* ZrMoN2 (space group R-3m), at 5 GPa: WC near-Fermi-level density of states (DOS, window half-width ≈ 0.2 eV) 0.517 states/eV per atom, mean magnitude of the group velocity on the Fermi surface 4.965 10⁵ m/s